Simulation summary

α-cristobalite SiO2(101) with 4.9 NH2 per nm², etch step (*O)SiF3 + HCl(g) → *OH + SiClF3(g) (HCl breaking the last Si-O back bond; once the site has reacted with 2 HF), 1.63 nm² cell by HSE06-D3(BJ)//r2SCAN+rVV10 with a ωB97M-V cluster correction (remark: r2SCAN+rVV10 missed its lab check on barriers; a higher saddle may lie on the way; a proton is already shared or passed in the adsorbed state; the surface is metastable, as it has a lower form) -> E(TS) − E(adsorbed reactants) 1.85 eV